With AM05, we obtain for CaO2 (Cmcm) (-3% biaxial strain in the (001) plane) a volume per atom of 14 Å³ per atom.
With DFT-PBEsol, we obtain for PdAuAgSn (I-4m2, No. 119) a ΔHf of -0.2 eV atom⁻¹.
With DFT-PBEsol, we obtain for CdAs2 (I4_122, No. 98) (-1.6% uniaxial strain parallel to [001]) a total energy per atom referenced to zero strain of 1.211 meV per atom and a σ (uniaxial, tension positive) of -0.984 GPa.
With N12, we obtain for CdSnPAs (I2_12_12_1, No. 24) ((100) plane strained biaxially by +2%) a total energy per atom referenced to zero strain of 4.715 meV per atom and a mean biaxial stress (tension positive) of 1.470 GPa.
Calculations on Mn2InP2 (Cmmm, No. 65) with DFT-PBEsol (remark: not the ground state) yield a volume per atom of 16 Å³ per atom.
Calculations on PdAu2Zn2 (R-3m, No. 166) (at a pressure of 1.5 GPa) with DFT-PBEsol yield a frequency of the lowest Γ-point optical mode (negative values denote imaginary frequencies) of 98.86 cm⁻¹.
Calculations on SrLa2SnO6 (R-3) with SevenNet-l3i5 (machine-learned potential) yield a ΔHf of -2.8 eV atom⁻¹.
With r2SCAN+D3(BJ), we obtain for BiAsSe (C2/m, No. 12) (at a pressure of 2 GPa) a volume per atom of 26 Å³ per atom.
With DFT-PBEsol, we obtain for Zr3Nb5Pd2 (Amm2) an avg. distance from Zr to its 14 NNs of 3.067 Å.
Calculations on WSb2 (I4/mcm, No. 140) with MACE-MPA-0 (machine-learned potential) yield a Γ-point frequency of the computational cell's topmost phonon branch of 165.1 cm⁻¹.
Calculations on La2SnPbO2 (P4mm, No. 99) with hybrid DFT (HSE06) (remark: doubtful) yield an electronic DOS in a window of about ±0.4 eV centered on the Fermi energy of 0.249 states/eV per atom.
Calculations on half-Heusler TaPtGa (+1% uniaxial strain parallel to [110]) with DFT (r2SCAN) yield a computed Eg (direct) of 1.222 eV.
With PET-OMat-S (machine-learned potential), we obtain for Sc2AlHg (Fm-3m, No. 225) a bulk modulus of 75 GPa.
With DFT (r2SCAN), we obtain for Rb2NaLiBr4 (P4mm, No. 99) a hole effective mass (harmonic mean over directions) of 1.011 m_e and a Γ-point frequency of the computational cell's topmost phonon branch of 337.9 cm⁻¹.
With DFT-PBEsol, we obtain for In2CuO4 (I4/mmm, No. 139) (remark: without LO-TO splitting) a highest Γ-point phonon frequency of 749 cm⁻¹.
With GW (G0W0@r2SCAN), we obtain for YAlN2 (P3m1, No. 156) (+3% uniaxial strain parallel to [1-100]) a computed energy gap of 2.8 eV.
Calculations on TaRuNiCu (Pmmm, No. 47) with DFT-PBEsol yield a ΔHf of -0.2 eV atom⁻¹.
Calculations on Pd2MgCu3 (P4/mmm, No. 123) (with the lattice vectors of Pd2AgCu3) with hybrid DFT (HSE06) yield a computed energy gap of 0.0 eV.
With PET-OMAD-S (machine-learned potential), we obtain for InGa2Al3As4Sb2 (Cm, No. 8) (+1.5% uniaxial strain parallel to [100]) a frequency of the lowest Γ-point optical mode (negative values denote imaginary frequencies) of 36.10 cm⁻¹.
With DFT-PBEsol, we obtain for Cu2CrO2 (P-3m1) (remark: not the ground state) a ΔHf of -1.1 eV atom⁻¹.
With vdW-DF3-opt1, we obtain for Al2Si (P4/nmm) (on the lattice of Mg2Si) an electronic DOS in a window of about ±0.2 eV centered on the Fermi energy of 0.525 states/eV per atom.
Calculations on Zr5Sn3O16 (P1, No. 1) with DFT (r2SCAN) yield a volume per atom of 11 Å³ per atom.
Calculations on Ba2BN2Br (R-3m, No. 166) (with the lattice vectors of Ba2BN2Cl) with SG4 yield a computed Eg (direct) of 3.155 eV.
Calculations on Zr3PtRh2Zn3 (P-62m, No. 189) (with the lattice vectors of Zr3PtNi2Zn3) with DFT (r2SCAN) yield an electronic DOS in a window of about ±0.2 eV centered on the Fermi energy of 0.645 states/eV per atom.
With DFT-PBEsol, we obtain for Y4InAl (P-6m2, No. 187) a volume per atom of 26 Å³ per atom.
With DFT-PBEsol, we obtain for Sr2ScSbO6 (C2/m) a bulk modulus of 154 GPa.
With DFT (LDA), we obtain for Al2NP (P3m1, No. 156) a bulk modulus of 122 GPa.
Calculations on LaYGaIn (F-43m) with hybrid DFT (HSE06) (remark: without LO-TO splitting) yield a highest Γ-point phonon frequency of 134 cm⁻¹.
Calculations on NbMoGe2 (P3m1, No. 156) with DFT-PBEsol yield a stiffness matrix element C33 of 294.8 GPa, a stiffness matrix element C44 of 152.8 GPa and a polycrystalline Poisson's ratio ν (Hill average) of 0.377.
Calculations on ZnSc3Ru2 (P4/mmm, No. 123) with DFT-PBEsol (remark: without LO-TO splitting) yield a highest Γ-point phonon frequency of 311 cm⁻¹.
With DFT (r2SCAN), we obtain for Sr3Y2O6 (I4/mmm, No. 139) a volume per atom of 17 Å³ per atom.
With DD-RSH-CAM, we obtain for PoSe2 (C2/m, No. 12) a computed energy gap of 0.9 eV.